DFT results

At the DFT-HSE06 level, a pair made of the O interstitial and Al incorporated on the Si sublattice (O(i)–Al(Si)) in beta-Si3N4 shows a binding energy (positive if they attract) (Al_Si(0) + O_i(+1) → Al_Si–O_i(+1)) of 0.50 eV, a binding energy (positive if they attract) (Al_Si(0) + O_i(0) → Al_Si–O_i(0)) of 0.52 eV and a binding energy (positive if they attract) (Al_Si(-1) + O_i(0) → Al_Si–O_i(-1)) of 0.40 eV.